formula  space group  system  method  minimum vertical separation between the two lowest conduction bands near the CBM (HSE06, up to 5 eV) [eV]
Ba3Ge2As4  P21/c  -  HSE06  0.00
tetragonal Tl2ZnSnS4  I-42m  -  HSE06  2.13
tetragonal ZnBeO2  I-42d  -  HSE06  2.76
tetragonal Ag2InBS4  I-4  -  HSE06  1.26
chalcopyrite ZnSnP2  I-42d  carriers: electrons  HSE06  0.00
orthorhombic MgSnN2  -  -  HSE06  2.57